First-principles data

NiGaCrO₄ (#91); r2SCAN+U; modulus of rigidity (G) 90 GPa; Young's modulus 236 GPa
La₅O₂NS₄ (#12); DFT (r2SCAN); modulus of rigidity (G) 40 GPa; Young's modulus 103 GPa